According to DFT (r2SCAN), Fe4GaAl5 (Pmmm) has a r.m.s. velocity on the Fermi surface of 2.57 10⁵ m/s, an ω$_{p}$,a of 2.02 eV, a plasma frequency along the b axis of 2.75 eV and an unscreened plasma frequency along c of 1.75 eV. According to DFT (r2SCAN), W$_{2}$ReRh$_{3}$ (Pmma) has a r.m.s. velocity on the Fermi surface of 5.62 10⁵ m/s. According to DFT (r2SCAN), NiRu$_{2}$Al$_{3}$ (Cmmm) has a r.m.s. velocity on the Fermi surface of 7.36 10⁵ m/s, an ω$_{p}$,a of 5.57 eV, a plasma frequency along the b axis of 4.98 eV and an unscreened plasma frequency along c of 4.14 eV. At the DFT (r2SCAN) level, α′-FeCo shows a r.m.s. velocity on the Fermi surface of 8.50 10⁵ m/s, an ω$_{p}$,a of 7.20 eV, a plasma frequency along the b axis of 7.20 eV and an unscreened plasma frequency along c of 7.20 eV. According to DFT (r2SCAN), ThAl$_{2}$ (I4$_{1}$/amd) has a r.m.s. velocity on the Fermi surface of 4.98 10⁵ m/s, an ω$_{p}$,a of 1.63 eV, a plasma frequency along the b axis of 1.63 eV and an unscreened plasma frequency along c of 1.48 eV. At the DFT (r2SCAN) level, BaCo$_{2}$Si$_{2}$ (I4/mmm) shows a r.m.s. velocity on the Fermi surface of 4.72 10⁵ m/s. According to DFT (r2SCAN), Mn2Al (I4/mmm) has a r.m.s. velocity on the Fermi surface of 3.30 10⁵ m/s, an ω$_{p}$,a of 2.82 eV, a plasma frequency along the b axis of 2.82 eV and an unscreened plasma frequency along c of 5.84 eV. At the DFT (r2SCAN) level, CsCl-type HfNi shows a r.m.s. velocity on the Fermi surface of 5.29 10⁵ m/s, an ω$_{p}$,a of 6.04 eV, a plasma frequency along the b axis of 6.04 eV and an unscreened plasma frequency along c of 6.04 eV. At the DFT (r2SCAN) level, ThNi$_{2}$ (P6/mmm) shows a r.m.s. velocity on the Fermi surface of 3.66 10⁵ m/s, an ω$_{p}$,a of 4.53 eV, a plasma frequency along the b axis of 4.53 eV and an unscreened plasma frequency along c of 4.79 eV. According to DFT (r2SCAN), ScCoSi (Pnma) has a r.m.s. velocity on the Fermi surface of 1.69 10⁵ m/s. At the DFT (r2SCAN) level, FeRu$_{3}$Al$_{4}$ (Im$\bar{3}$m) shows a r.m.s. velocity on the Fermi surface of 4.69 10⁵ m/s, an ω$_{p}$,a of 4.39 eV, a plasma frequency along the b axis of 4.39 eV and an unscreened plasma frequency along c of 4.39 eV. At the DFT (r2SCAN) level, WRu$_{2}$Os (Cmcm) shows a r.m.s. velocity on the Fermi surface of 4.40 10⁵ m/s, an ω$_{p}$,a of 4.86 eV, a plasma frequency along the b axis of 4.91 eV and an unscreened plasma frequency along c of 7.01 eV. According to DFT (r2SCAN), CaAl$_{3}$ (Pm$\bar{3}$m) has a r.m.s. velocity on the Fermi surface of 10.08 10⁵ m/s, an ω$_{p}$,a of 6.18 eV, a plasma frequency along the b axis of 6.18 eV and an unscreened plasma frequency along c of 6.18 eV. According to DFT (r2SCAN), ThIr$_{2}$ (Fd$\bar{3}$m) has a r.m.s. velocity on the Fermi surface of 3.43 10⁵ m/s, an ω$_{p}$,a of 4.17 eV, a plasma frequency along the b axis of 4.17 eV and an unscreened plasma frequency along c of 4.17 eV. At the DFT (r2SCAN) level, FeAl (P4/mmm) shows a r.m.s. velocity on the Fermi surface of 4.66 10⁵ m/s, an ω$_{p}$,a of 4.58 eV, a plasma frequency along the b axis of 4.58 eV and an unscreened plasma frequency along c of 4.96 eV. According to DFT (r2SCAN), Ti$_{3}$ReNiCu$_{3}$ (P4mm) has a r.m.s. velocity on the Fermi surface of 3.56 10⁵ m/s. According to DFT (r2SCAN), ScTi$_{3}$Ni$_{12}$ (P$\bar{6}$m2) has a r.m.s. velocity on the Fermi surface of 1.87 10⁵ m/s, an ω$_{p}$,a of 2.34 eV, a plasma frequency along the b axis of 2.34 eV and an unscreened plasma frequency along c of 1.90 eV.